DFT results

crystal & space group & method & shear modulus [GPa] & Young's modulus (Y) [GPa] \\
\hline
orthorhombic RbCuSe$_4$ & No. 19 & r2SCAN+rVV10 & 14 & 34 \\
TmCl2F & Immm & r2SCAN+rVV10 & 20 & 49 \\
triclinic Y$_7$Mn$_8$ScTe$_8$O$_{48}$ & No. 2 & r2SCAN+U & 69 & 181 \\
orthorhombic Hf$_3$GaN & No. 63 & DFT (PBEsol) & 102 & 255 \\